DFT results

* RhF6* + H* → RhF5* + HF* over Rh(111) at an H precoverage of 9.9 per nm², A = 1.01 nm²: harmonic transition-state theory on rev-vdW-DF2 (remark: this method missed its lab check on clean surfaces' barriers; the barrier may be too low, as DFT didn't follow the whole path; DFT didn't follow the whole path; may be too fast, as any rise to the separated fragments isn't counted) log10 k_fwd (s⁻¹ per site, unit coverages) at 200 °C 5.1, log10 k_fwd (s⁻¹ per site, unit coverages) at 300 °C 6.6, log10 k_fwd (s⁻¹ per site, unit coverages) at 400 °C 7.6